With r²SCAN+D3(BJ), we obtain for MoS5Se3V3 (space group P3m1) (remark: without LO-TO splitting) an ω_max(Γ) of 460 cm-1. With DFT (r2SCAN), we obtain for Ca2VO3 (space group Immm) a maximum atom-resolved spin moment of 2.335 Bohr magnetons. With r²SCAN+SOC, we obtain for Ag3Al5 (space group P4mm) a density of states within about 0.2 eV of the Fermi energy of 0.257 states/eV per atom. With DFT (PBEsol), we obtain for Ba3Ga2O6 (space group I4/mmm) a calculated minimum direct band gap of 1.513 eV. Calculations on AgMn2GaTe4 (space group I-42m) with SevenNet-l3i5 (machine-learned potential) (remark: without LO-TO splitting) yield an ω_max(Γ) of 191 cm-1. Calculations on In2LaSc4Te4Y (space group I4mm) with DFT-LDA yield an atomic volume of 25.5 Å³/atom. With PET-MAD-S 1.6+D3(BJ) (machine-learned potential), we obtain for Ca2SeF2 (space group I4/mmm) (remark: without LO-TO splitting) an ω_max(Γ) of 373 cm-1. With DFT (PBEsol), we obtain for Pd3Se2 (space group R32) (at 5 GPa) a density of states within about 0.2 eV of the Fermi energy of 0.335 states/eV per atom.